First-principles data

* orthorhombic Nb2CN (No. 58): AM05 (remark: doubtful: it includes the strain energy of another functional's geometry) ΔE_mix vs. P63/mmc NbN and P63/mmc NbC -17.32 meV per atom
* hexagonal Nb3C2N (No. 182): WC (remark: doubtful: it includes the strain energy of another functional's geometry) ΔE_mix vs. P63/mmc NbN and P63/mmc NbC -8.945 meV per atom
* Nb8CN7 (P-3m1): AM05 (remark: doubtful: it includes the strain energy of another functional's geometry) ΔE_mix vs. P63/mmc NbN and P63/mmc NbC -15.26 meV per atom